Calculated properties

HSE06@PBE predicts that ordered Ge₀.₇₅Si₀.₂₅O₂ (C2) (ε_[100] = +2%, uniaxial) has a calculated min. direct gap of 5.474 eV.
LDA gives ordered GeSe₀.₅Te₀.₅ (Pmn2₁) a calculated min. direct gap of 0.539 eV.
PBEsol0 gives Sn2Ge2SSe3 (Pm) (-2% biaxial strain in the (001) plane) a calculated min. direct gap of 1.764 eV.
HSE06 predicts that TaBiCa₂O₆ (Pmm2) has a calculated min. direct gap of 3.006 eV.
vdW-DF-cx gives SnZnCdO₄ (Pmma) ((001) plane strained biaxially by +1.6%, remaining dimensions unchanged) a calculated min. direct gap of 0.312 eV.
PBEsol predicts that Ba₃B₂N₄ (P2₁2₁2₁) (ε_biax = +0.8% in the (001) plane) has a calculated min. direct gap of 2.692 eV.
GW (G0W0 from PBE) gives AlInScN₃ (Imm2) (ε_[001] = -1.5%, uniaxial) a calculated min. direct gap of 3.237 eV.
MS2 predicts that BiAsSeTe2 (R3m) (on the lattice of BiSbSeTe2) has a calculated min. direct gap of 0.171 eV.
HSE06@PBE predicts that ordered Sn₀.₅Si₀.₅O₂ (P4̄2₁m) (ε_biax = +1.5% in the (001) plane) has a calculated min. direct gap of 3.480 eV.
HSE06@PBE predicts that ordered Ge₀.₂₅Si₀.₇₅O₂ (Immm) (ε_biax = +1.5% in the (010) plane) has a calculated min. direct gap of 5.397 eV.
PBEsol0 gives CuLi₂Cl₃ (P3̄m1) (external pressure of 9 GPa) a calculated min. direct gap of 6.037 eV.
r2SCAN+rVV10 gives gamma-GeTe (Pnma) a calculated min. direct gap of 0.395 eV.